Simulation summary

DFT-HSE06 predicts that Ni3PtO6 in R3 has a volume of 10 Å³ per atom.